{"formula": "Zn3AuPd2", "sg": "P4/mmm", "xc": "optB88-vdW", "atomic volume [Å³/atom]": 15}
{"formula": "FrK4Br5", "sg": "Immm", "case": "+3.6% uniaxial strain along [010]", "xc": "HSEsol", "computed E_gap [eV]": 5.1}
{"formula": "Zn3AuZr4", "sg": "P4/mmm", "xc": "PET-OMat-S (machine-learned potential)", "bulk modulus [GPa]": 107}
{"formula": "Y3MgO", "sg": "Pm-3m", "xc": "LDA", "formation energy from the elements [eV atom⁻¹]": -1.4}